| Formula | Space group | Functional | Computed band gap [eV] |
|---|---|---|---|
| UVO11AsSe | P-1 | DD-r²SCANH with spin-orbit coupling | 4.71 |
| Sn3In8Zn4MoSb15O | Pm | hybrid DFT (HSE06) | 0.00 |
| Al5MgLu5SiO18 | P21 | hybrid DFT (HSE06) | 7.63 |
| manganese tin antimonide (Mn3SnSb) | C2/m | DFT (r2SCAN) | 0.00 |